O vacancy near the amorphous Y$_{2}$O$_{3}$/amorphous SiO$_{2}$ interface (3.0 Å into the amorphous SiO2 from interface 1, at a site bonded to 2 Si) was studied in r2SCAN meta-GGA (remark: one site in one model; a nearby site is lower; a lower state of another sort isn't counted; includes a wider rearrangement of the stack; not converged with the cell's size; the same calculation in HSE06 missed its lab check), where its (+2/0) charge transition level above the a-Y$_{2}$O$_{3}$ VBM equals 1.21 eV.